First-principles data

When cubic U₄Tc₇Ge₆ (Im-3m) is calculated with DFT-r2SCAN, the shortest Tc–Ge bond length is 2.58 Å and the shortest U–Tc bond length is 2.94 Å.

We ran DFT-r2SCAN on rhombohedral PdAu₂Sn₄ (R-3m) and found that its absorption cross section per unit volume of a small sphere in water from 400 to 700 nm is 12 μm²/μm³ and its absorption cross section per unit volume of a small sphere in water from 700 to 1350 nm is 3.3 μm²/μm³.

We ran DFT-r2SCAN on rhombohedral SrRh₂IrGa₄ (R-3m) and found that its unscreened intraband plasma energy is 3.95 eV, its lowest bare plasma energy over all polarisations is 1.41 eV, its energy of the lowest-lying plasmon is 15.95 eV, its opaque-surface solar absorptance α_sol is 47 %, its T_vis of a 10 nm film is 29 % and its width of the photon-energy range with hyperbolic dispersion is 0.00 eV.

We ran DFT-r2SCAN on NaVMoO6 (Cm) and found that its me*[010] is 2.3 m0 and its electron effective mass at 10° from the normal to the bc plane is 17 m0.